Simulation summary

Within HSE06, interstitial iron (Fe_i) in monoclinic HfO2 (P2_1/c) (charge state +3, 3 unpaired electrons) is found to have a minimum principal value of the onsite force-constant tensor Φ_ii of the iron atom of 9.4 eV/Å², a middle eigenvalue of the on-site force-constant matrix of Fe of 38.9 eV/Å² and a Fe self-force constant along the stiffest principal axis of 40.4 eV/Å².

Within HSE06, substitutional iron (FeC) in cubic C (Fd-3m) (electrically neutral) (remark: from a small supercell, whose images affect the defect strongly) is found to have a direction-independent on-site spring constant k of iron of 46.5 eV/Å².

An iron substitutional on aluminum (FeAl) in 2H-AlN (charge state +1, 4 unpaired electrons) was studied in PBEsol (remark: the force constants are rough; sensitive to a small gap between the defect's levels), where its minimum principal value of the onsite force-constant tensor Φ_ii of the iron atom equals 18.8 eV/Å², its middle eigenvalue of the on-site force-constant matrix of Fe equals 18.8 eV/Å² and its Fe self-force constant along the stiffest principal axis equals 21.3 eV/Å².